First-principles data

crystal & symmetry & theory & net magnetization [Bohr magnetons per atom] \\
\hline
Co9S8 & Fm-3m & r2SCAN+rVV10 & 0.00 \\